Simulation summary

Calculations on a vacancy–Sr defect pair (Vac_O–Sr_Zr) in monoclinic ZrO2 (P2_1/c) (charge +1, spin 1/2, on the O site with 3 Zr at a mean 2.09 Å, about C1 symmetry, nucleus: Zr with 7 O at 2.03 to 2.26 Å, 2.17 Å from the atom with the most spin) with PBEsol on HSE06 geometries (remark: this charge is never the stable one) yield a ⁹¹Zr quadrupole coupling constant CQ of 13.4 MHz and an atomic spin population (Voronoi partitioning) of -0.005 electrons. With HSE06 ΔSCF on r²SCAN+rVV10 geometries, we obtain for an In atom (in C2H6In; bonded to 2 C, and to 2 S of the surface) of the adsorbed product of the step S-H* + InMe3 → S-InMe2* + CH4 on cubic (zinc-blende) ZnS(110) with a 1:1 H2S:top-layer Zn ratio, one third of the H2S split to SH + H (areal coverage of 0.82 per square nanometer) (remark: not checked against measurements; the surface is metastable, as it has a lower form; the product may have lower forms) a binding-energy shift ΔEB of the In 3d5/2 peak from In with 3 C neighbours in trimethylindium vapour of -1.06 eV. Calculations on a surface Si atom (bonded to F and 2 Si, and to C of the adsorbate; 1.4 Å below the adsorbate-free surface's top heavy atom; one of 2 alike) beside reacted C2H4 (inserted into a surface Si-Si bond) on F-covered Si(100)-p(2×1) with all dimers doubly occupied (one F per dimer Si) (areal coverage of 0.85 per square nanometer) with HSE06 ΔSCF on r²SCAN+rVV10 geometries (remark: other products may be lower) yield a Si 2p3/2 core ionization energy (relative to the vacuum level of the surface with no adsorbate, calibrated using one experimental peak) of 106.99 eV and a Si 2p3/2 chemical shift referenced to the substrate's own Si 2p3/2 line of 1.27 eV. Calculations on gaseous CF3SO3H (name: trifluoromethanesulfonic acid) with binary-encounter-Bethe (BEB) theory on G0W0 levels//ωB97X-D3(BJ) (remark: not checked against measurements) yield a total EI cross section (200 eV) of 10.7 Å², a total EI cross section (500 eV) of 6.94 Å² and a total EI cross section (1000 eV) of 4.39 Å². With harmonic transition-state theory on r²SCAN+rVV10//rev-vdW-DF2, we obtain for Hacac* → acac* + H* on the Al/Ru-terminated RuAl(110) surface (Hacac: acetylacetone (enol), acac: acetylacetonate) (remark: the same calculation in rev-vdW-DF2 missed its lab check on barriers; the slab's lower magnetic state isn't used) a decadic logarithm of the forward rate coefficient in s⁻¹ at 200 °C of 10.1, a decadic logarithm of the forward rate coefficient in s⁻¹ at 300 °C of 10.6, a decadic logarithm of the forward rate coefficient in s⁻¹ at 400 °C of 11.0, a log10 of the reverse rate coefficient in s⁻¹ per surface site at 300 °C, for unit coverages of the reacting species of 1.1 and a log10 of the probability of reaction per surface impingement from the gas at 300 °C of 0.0. Calculations on an O atom (bonded to 3 In; 2.07 Å from the defect) at interstitial H (charge -1; as a hydroxyl; nearest metals In at 2.6 Å, Zn at 2.8 Å, In at 2.8 Å, In at 2.9 Å and In at 3.0 Å) in amorphous In-Ga-Zn oxide (In:Ga:Zn = 3:1:1) with HSE06 on r²SCAN geometries (remark: such values missed their lab check; a learned potential made the glass; it may ionize in a larger cell; metals trap two of the electrons, and in HSE06 such forms are almost never as stable as charge +1; includes a lasting rearrangement of the glass) yield a ¹⁷O quadrupole coupling constant (C_Q) of 3.72 MHz. With r²SCAN+rVV10, we obtain for the removal of one surface atom as H2O(g) on bare TiO2-terminated tetragonal SrTiO3(001) after adsorption of 9.9 HCl per nm² (A = 1.21 nm² per surface cell) (remark: not checked against measurements; a rebuilt layer, which a real surface needn't reach; an upper bound) a removal energy at the easiest site found, with any ligands taken from the surface of 1.93 eV. With r²SCAN, we obtain for a H–vacancy defect pair (H_i–Vac_N) in c-BN (charge +2, C3v symmetry, atom: the defect's H, with 1 B as neighbours) (remark: the H fills the vacancy) an on-site force constant along the stiffest axis (all other atoms fixed) of 5.15 eV/Å², an intermediate principal value of the onsite force-constant tensor Φii (all other atoms clamped) of 3.86 eV/Å², a smallest eigenvalue of the on-site force-constant matrix with all other atoms held fixed of 3.78 eV/Å² and a H − D isotopic difference in harmonic zero-point vibrational energy (ZPVE) of 56 meV. Calculations on an F atom (in F5Mo; bonded to Mo; accepting an H bond from O; one of 4 alike) of reacted MoF6 (split into F5MoO (with O from the slab, on Hf) and F (on Hf)) on hydroxylated monoclinic HfO2(001), with 7.6 bridging OH per nm² (coverage 0.95 per nm²) with r²SCAN on r²SCAN+rVV10 geometries (remark: other products may be lower) yield a Q_Bader of F (ground state) of -0.62 e, a QTAIM charge of F in the presence of the core hole, including the hole's charge of 0.04 e, a change in adsorbate Bader electron population from the ground state to the core-hole state (overestimates electron transfer) of 0.23 and a highest minus lowest initial-state F 1s core-level shift (CLS) among like atoms of 0.10 eV. With PBEsol on r²SCAN geometries, we obtain for dissolved Cd in hexagonal Ti5Si3 (P6_3/mcm) (rich limits from the elemental reference phases or the onset of spontaneous vacancy formation, neglecting secondary compound phases) (remark: the same calculation in r2SCAN missed its lab check; this route is in doubt) an equilibrium activation energy for diffusion by the Ti vacancy mechanism, relative to its most stable site (Ti-rich limit) of 6.57 eV and an activation energy for Ti-vacancy-mediated diffusion at equilibrium under Si-rich conditions, referenced to the most stable site of 4.14 eV. With CCSD(T)//ωB97X-D3(BJ), we obtain for the gas-phase dissociative ionization e⁻ + YH(NMe2)2 → YH(NMe2) + NMe2⁺ (rearranged) + 2 e⁻ (remark: not checked against measurements) a thermochemical reaction threshold ΔE(0 K) of 9.52 eV. With HSE06, we obtain for a F–B defect pair (F_O–B_Si) in hafnon (HfSiO4) (charge -1, spin 1/2, about Cs symmetry, nucleus: O with 1 Si at 1.65 Å and 2 Hf at 2.08 to 2.25 Å, 2.85 Å from the atom with the most spin, mean of 2 alike) (remark: this charge is never the stable one) an isotropic ¹⁷O HFCC of -49.4 MHz, an anisotropic ¹⁷O hyperfine coupling constant b (A∥ = a + 2b) of -6.70 MHz, a ¹⁷O nuclear quadrupole coupling e²Qq/h of 3.04 MHz, a nuclear quadrupole coupling asymmetry η of 0.86, an atomic spin population (Voronoi partitioning) of 0.053 electrons and a s-orbital spin population in the atom's PAW sphere of 0.005 electrons. With RPBE//rev-vdW-DF2, we obtain for CH3 adsorbed on Co/Si-terminated CoSi(100) precovered with 3.2 Me-amd per nm² (1.56 nm² cell, Me-amd: N,N'-dimethylacetamidinate) (remark: the same calculation in rev-vdW-DF2 missed its lab check on clean surfaces; the layer has a lower arrangement that the search missed) an adsorbate binding energy (negative = attractive) of -1.20 eV. With PBE0-D4//rev-vdW-DF2, we obtain for solid Cu3(C11H24N3)2(NMe2) (C11H24N3 has SMILES CN(C)C(=NC(C)(C)C)[N-]C(C)(C)C) (molecular crystal, space group P21/c, 4 formula units per primitive cell) (remark: the same calculation in rev-vdW-DF2 missed its lab check on differences between like compounds) a static sublimation energy without vibrational contributions of 123.6 kJ/mol, a molar enthalpy of sublimation at T = 298 K, taken as the electronic sublimation energy minus 2RT of 118.6 kJ/mol and a ΔE_disp (D4 part of the static sublimation energy) of 155.1 kJ/mol. Calculations on gaseous MoCl5(hmds) (name: (bis(trimethylsilyl)amido)pentachloromolybdenum) with binary-encounter-Bethe (BEB) theory on Hartree-Fock orbitals with an ωB97M-V threshold (remark: not checked against measurements) yield a peak electron-impact total ionization cross section (TICS) of 43.5 Å² and a peak position of the electron-impact ionization cross section of 73 eV. With HSE06 ΔSCF on r²SCAN geometries, we obtain for an In atom (with a share of the trapped electrons; neighbours O at 2.19, 2.21, 2.22, 2.49 and 2.55 Å; nearest metal In at 2.81 Å; 3.54 Å from the defect) at interstitial H (charge -1; as a hydroxyl; nearest metals Zn at 2.4 Å, In at 2.6 Å, In at 2.9 Å, In at 3.0 Å and In at 3.0 Å) in amorphous ternary oxide containing indium and zinc in a mole ratio of 5 to 1 (remark: not checked against measurements; a learned potential made the glass; the structure isn't a minimum in HSE06; it may ionize in a larger cell; metals trap two of the electrons, and in HSE06 such forms are almost never as stable as charge +1; includes a lasting rearrangement of the glass; without the cell's charged background, about 0.2 eV higher per unit of positive charge) a ΔEB(In 3d) with respect to the pristine-film In average of -0.32 eV. With RPBE on r²SCAN+rVV10 geometries, we obtain for (001)-oriented polar orthorhombic Hf0.5Zr0.5O2 (space group Pca2_1) between short-circuited (110)-oriented molybdenum electrodes (8 cation planes thick, ordered alloy, bcc Mo strained to fit the film, single domain, polarization counted from cubic fluorite, with Sn in place of all the outermost cations at its top interface, at the top electrode) (remark: the same calculation in r2SCAN+rVV10 missed its lab check; an interface reacted; includes any change in the interface's bonding) a change in electron barrier height on polarisation reversal (pointing away from the electrode minus towards it) of 0.60 eV. With r²SCAN on r²SCAN+rVV10 geometries, we obtain for a C atom (bonded to 2 H, C and Si) of intact adsorbed Si(nPr)Cl3 on clean W(110) surface (areal coverage of 0.88 per square nanometer) (remark: at best metastable, as a reacted form is lower) a Q_Bader of C (ground state) of -0.78 e, a QTAIM charge of C in the presence of the core hole, including the hole's charge of -1.45 e and a change in adsorbate Bader electron population from the ground state to the core-hole state (overestimates electron transfer) of 0.44. With harmonic transition-state theory on r²SCAN+rVV10//rev-vdW-DF2, we obtain for the reaction Ir(MeCp)(chd)* → Ir(MeCp)* + chd* on Ir(211) precovered with 7.7 NH per nm² (1.82 nm² cell, chd: 1,3-cyclohexadiene) (remark: the same calculation in rev-vdW-DF2 missed its lab check on clean surfaces' barriers; an adsorbate's ring lies on the surface, and has nearly left its metal; the barrier may be far too high, as the path may not begin at the reactant's lowest pose; a lower path may have been missed; DFT didn't follow the whole path; may be too fast, as any rise to the separated fragments isn't counted) a decadic logarithm of the forward rate coefficient in s⁻¹ at 200 °C of -8.0, a decadic logarithm of the forward rate coefficient in s⁻¹ at 300 °C of -4.1 and a decadic logarithm of the forward rate coefficient in s⁻¹ at 400 °C of -1.4. With HSE06, we obtain for N on O's site near the interface of amorphous Al2O3 on amorphous InGaZn4O7 (0.0 Å into the amorphous Al2O3 from interface 1, at a site bonded to 2 Al + 2 Zn) (remark: one site in one model; not converged with the cell's size; this method missed its lab check) a (+1/-1) charge transition level above the a-InGaZn4O7 VBM of 1.61 eV, a (+1/-1) charge transition level below the CBM of amorphous InGaZn4O7 of 0.86 eV, a (+1/-1) charge transition level above the a-Al2O3 VBM of 1.46 eV and a (+1/-1) charge transition level below the CBM of amorphous Al2O3 of 3.98 eV. Calculations on a Hf–Fe defect pair (Hf_Ga–Fe_Ga) in beta-Ga2O3 (charge +1, spin 5/2, on the Ga site with 6 O at a mean 2.00 Å and the Ga site with 6 O at a mean 2.00 Å, about C1 symmetry, nucleus: O with 1 Ga at 1.85 Å, 1 Fe at 2.01 Å and 1 Hf at 2.01 Å, 2.01 Å from the atom with the most spin) with r²SCAN on HSE06 geometries (remark: in a test radical the isotropic part was over 25% off the all-electron value) yield an isotropic ¹⁷O HFCC of -13.9 MHz and an anisotropic ¹⁷O hyperfine coupling constant b (A∥ = a + 2b) of -2.20 MHz. Calculations on a Mg–C defect pair (Mg_Hf–C_O) in ZrHfO4 (Pc) (polar orthorhombic phase, Hf and Zr in alternate (001) planes, charge +1, spin 1/2, on the O site with 2 Hf and 1 Zr at a mean 2.11 Å, about C1 symmetry, nucleus: Mg with 6 O at 1.95 to 2.31 Å and 1 C at 2.23 Å, part of the defect, 2.23 Å from the atom with the most spin) with PBEsol on HSE06 geometries (remark: this charge is never the stable one) yield a ²⁵Mg nuclear quadrupole coupling constant of -8.26 MHz and an atomic spin population (Voronoi partitioning) of 0.019 electrons. Calculations on dissolved Ca in cubic NiSi2 (Fm-3m) (rich limits from the elemental reference phases or the onset of spontaneous vacancy formation, neglecting secondary compound phases) with RPBE on r²SCAN geometries (remark: the same calculation in r2SCAN missed its lab check) yield an activation energy for Si-vacancy-mediated diffusion at equilibrium under Ni-rich conditions, referenced to the most stable site of 0.77 eV and an equilibrium activation energy for diffusion by the Si vacancy mechanism, relative to its most stable site (Si-rich limit) of 1.24 eV. Calculations on the gas-phase dissociative electron attachment e⁻ + GaCpCl2 → GaCl2 + Cp⁻ with CCSD(T)//ωB97X-D3(BJ) (remark: not checked against measurements) yield a thermochemical reaction threshold ΔE(0 K) of 0.91 eV. With r²SCAN, we obtain for a free-standing 3.07 nm thick (111) film of cubic ScAl3 (Pm-3m) (13 layers of atoms, upper face decorated with ordered fluorine adatoms (3.5 nm⁻²), J ∥ [1-21], T = 300 K) (remark: not checked against measurements) a ballistic conductance per unit width G/W of 13.8 G₀/nm, a ballistic conductance per unit cross-sectional area of 0.349 ×10¹⁵ S/m², a Sharvin conductance per unit area relative to the bulk value of 0.621, a CRTA conductivity divided by the bulk value at identical τ of 0.398 and a ballistic conductance ratio G/G_clean (same crystallographic direction) of 0.954. With HISS, we obtain for interstitial O near the interface of amorphous HfO2 on amorphous InGaZnO4 (3.8 Å into the amorphous HfO2 from interface 1, bonded to 3 Hf at charge +2, bonded to 1 Ga + 2 Hf + 1 In at charge -2) (remark: one site in one model; shallow levels aren't counted; a charge that is stable in HSE06 wasn't tried in r2SCAN; the defect moves or rebonds away from this site; its depth differs with its charge) an equilibrium charge state for EF = E_VBM of a-InGaZnO4 of 2 e and a charge state of lowest formation energy at the conduction band minimum of amorphous InGaZnO4 of -2 e. With PBEsol (partly with r²SCAN force constants) + T-matrix and Boltzmann transport, we obtain for a La dopant on a Sn site (La_Sn) in cassiterite (SnO2) (N_defect = 1e20 cm^-3, charge state -1, free-carrier scattering omitted) (remark: the same calculation in r2SCAN missed its lab check on dopants that give free carriers; the defect's scattering is probably a little low) an average inverse relaxation time for phonon-defect scattering at 1.5 THz (force-constant change ΔK only) of 8.7 ns⁻¹, an average inverse relaxation time for phonon-defect scattering at 2 THz (force-constant change ΔK only) of 36 ns⁻¹, an average inverse relaxation time for phonon-defect scattering at 3 THz (force-constant change ΔK only) of 85 ns⁻¹, an average inverse relaxation time for phonon-defect scattering at 4 THz (force-constant change ΔK only) of 99 ns⁻¹, an average inverse relaxation time for phonon-defect scattering at 6 THz (force-constant change ΔK only) of 120 ns⁻¹ and an average inverse relaxation time for phonon-defect scattering at 8 THz (force-constant change ΔK only) of 72 ns⁻¹. With r²SCAN+rVV10, we obtain for Re adatom on a free-standing 1H-WS2 monolayer with a nearest-neighbour S divacancy in the top layer (remark: not checked against measurements; from below, a trap on the path costs more to leave; assumes that the spin changes freely) an Ea for penetration of the sheet from above, from the landing site of 3.68 eV and a penetration barrier from below, relative to the landing site of 2.37 eV. Calculations on a freestanding Hf0.5Zr0.5O2 membrane with (100) faces and 6 cation layers, derived from the polar oIII polymorph (Pca2_1) (polar axis along c, Hf and Zr occupying alternate planes, 1×2 surface supercell, bare, 2 Sc dopant(s) on Hf sites + 1 O vacancy per 51 Å², dopants in the central layers of the film) with LDA on r²SCAN+rVV10 geometries (remark: not checked against measurements; the doped film is only metastable; includes a rearrangement of a face) yield a Sc substitution energy, bixbyite-structure Sc2O3 consumed and monoclinic HfO2 produced of 0.505 eV per Sc. Calculations on the reaction OH* + phenol → OPh* + H2O (surface group's replacement) on α-cristobalite SiO2(101) surface with 4.9 single silanol groups/nm² (lateral cell size 1.63 nm²) with r²SCAN+rVV10 yield a ZPE correction to the activation energy relative to the adsorbed state of -0.11 eV, a vibrational zero-point contribution to the saddle-point energy relative to the reactants at infinite separation of -0.07 eV, a zero-point vibrational energy (ZPVE) correction to the adsorption energy prior to reaction of 0.04 eV and a zero-point energy correction to the reaction energy (separated reactants to separated products) of -0.06 eV. Calculations on a single Zr atom adsorbed at the B step edge (triangular microfacet) of Pt(111) with transition-state theory on r²SCAN+rVV10 with PBEsol's prefactor (remark: this method missed its lab check on barriers; the adatom is metastable, as it's lower once it enters or rearranges the surface; the slab's magnetism may be an artefact; the prefactor is assumed, and may be tenfold off; only a scale, as the barrier is under 3 kT) yield a Γex per path for step descent at 25 °C of 6e+11 s⁻¹, a Γex per path for step descent at 100 °C of 8.2e+11 s⁻¹, a Γex per path for step descent at 250 °C of 1.2e+12 s⁻¹ and a Γex per path for step descent at 400 °C of 1.4e+12 s⁻¹. Calculations on a Si–Ge defect pair (Si_Al–Ge_Al) in α-Al2O3 (R-3c) (charge -1, spin 1/2, about C3 symmetry, nucleus: Si with 6 O at 1.77 to 1.87 Å, part of the defect, 3.29 Å from the atom with the most spin) with HSE06 (remark: this charge is never the stable one; the isotropic part lacks core polarization) yield an isotropic part of the ²⁹Si hyperfine tensor of 1.76 MHz and a silicon-29 dipolar hyperfine coupling constant (A∥ − A_iso)/2 of -0.49 MHz.